* Sc4BiTe3 (Cmmm): DFT (LDA) mean atomic volume 24.2 Å³ per atom
* La3Ga (P63/mmc), Si substituting for Ga, 1 in 6: WC N(E) within ~0.4 eV of EF 1.085 states/eV per atom
* ZnCdMg2S4 (I-42m, no. 121), copper incorporated on the cadmium sublattice (CuCd), site fraction 1/4: hybrid DFT (HSE06) theoretical largest energy gap near the Fermi level 1.987 eV, theoretical gap between the highest occupied and lowest unoccupied levels 1.365 eV, total magnetization of the cell 1 Bohr magnetons, max. atomic spin moment ms 0.573 Bohr magnetons
* TlRuOCl4, 2D sheet: DFT-PBEsol N(E) within ~0.4 eV of EF 0.434 states/eV per atom
* Cu2ScYO2TeSe (Imm2, no. 44): DFT-PBEsol mean atomic volume 16.2 Å³ per atom
* Ni4Co2Zr (I4/mmm, no. 139), (101)-oriented surface, thickness t = 7.3 Å: DFT (r2SCAN) (remark: doubtful: it includes the strain energy of another functional's geometry) specific surface energy 2.39 J/m^2
* rhombohedral barium bismuth oxide, hafnium incorporated on the barium sublattice (HfBa), site fraction 1/8: DFT-PBEsol N(E) within ~0.4 eV of EF 0.144 states/eV per atom
* Mn2YGe2 (I4/mmm, no. 139), (100)-oriented surface, thickness t = 7.8 Å: DFT-PBEsol electron work function 4.26 eV
* Co5Ti (Cmmm, no. 65), (100)-oriented surface, thickness t = 7.0 Å: DFT (r2SCAN) (remark: doubtful) average nearest-neighbor distance ⟨dNN⟩ 2.431 angstrom, z_max − z_min of the slab's atomic positions 5.420 angstrom, closest atom–atom distance 2.390 angstrom
* AlAu3Sr2 (Pmm2, no. 25): PET-OMAD-S (machine-learned potential) mean atomic volume 24.7 Å³ per atom
* Au4Ag3Sn2 (C2/m), (100) surface, 17.5 Å film: DFT-PBEsol electron work function 4.43 eV
* zinc metasilicate (Pnma, no. 62), (100)-oriented surface, thickness t = 9.8 Å: SevenNet-l3i5 (machine-learned potential) specific surface energy 0.76 J/m^2
* MoW3S6Te2 (P-6m2, no. 187), neutral molybdenum on the tellurium site (MoTe), 36 atoms per supercell: rev-vdW-DF2 (remark: doubtful: the moment doesn't fit the electron count, so bands are partly filled on this k-mesh) total magnetization of the cell 1.642 Bohr magnetons, max. atomic spin moment ms 0.739 Bohr magnetons
* BaSr3TiCoO8 (Amm2): PET-OMat-S (machine-learned potential) mean atomic volume 13.9 Å³ per atom
* Al2NiCoIr2Zr2 (P-4m2, no. 115), neutral vacant zirconium site (VZr), vs. pure elements, 32 atoms/cell: PET-OMat-S (machine-learned potential) formation enthalpy 2.86 eV
* CuRh2Mo (I4/mmm, no. 139): MACE-MPA-0 (machine-learned potential) E_f -0.14 eV/atom